Task: estimate the DFT-PBE result for LiZnC12 (space group #191) (-1.6% equibiaxial strain in (11-20)).
Answer: cell volume per atom 13.1 Å³/atom

Task: estimate the DFT (LDA) result for Nb3V3Sn2 (space group #155) (-0.8% equibiaxial strain in (0001)).
Answer: a-axis lattice constant 7.169 Å, c lattice constant 8.663 Å, mass density 8.642 g/cm³, average nearest-neighbour interatomic distance 2.591 Å, d_min(Nb–first shell) 2.525 Å and maximum first-shell Nb–neighbour separation r_max 3.149 Å

Q: What does DFT-r2SCAN give for Li2MgZrO4 (space group #119) (remark: without LO-TO splitting)?
A: The top zone-centre optical mode is 546 cm-1.

Task: estimate the DFT-PBEsol result for ZnGeAs2 (space group #115).
Answer: total energy with respect to the I-42d structure 23.69 meV per atom

Task: estimate the DFT-HSE06 result for a freestanding sheet of HfZrSe4 (uniaxial ε = +1.5% along the shortest lattice translation).
Answer: calculated Eg^dir 1.145 eV

Task: estimate the DFT-PBEsol result for Ca2AsBr (space group #187).
Answer: mass density 3.032 g/cm³, average nearest-neighbour interatomic distance 2.896 Å, a-axis lattice constant 5.066 Å, c lattice constant 5.791 Å and average distance from the Ca site to the atoms in its nearest-neighbour shell 2.908 Å

Q: What does DFT-PBEsol give for Li2ScTaTe4 (space group #10) (remark: doubtful: it includes the strain energy of another functional's geometry)?
A: The formation energy from the elements is -0.80 eV per atom.

Q: What does DFT-PBEsol give for cubic GeS (space group #225)?
A: The Voigt–Reuss–Hill shear modulus is 53.68 GPa, the polycrystalline Young's modulus (Hill) is 129.1 GPa, the second-order elastic constant C11 is 199.4 GPa, the second-order elastic constant C12 is 8.94 GPa, the second-order elastic constant C44 is 35.84 GPa and the polycrystalline Poisson's ratio ν (Hill average) is 0.203.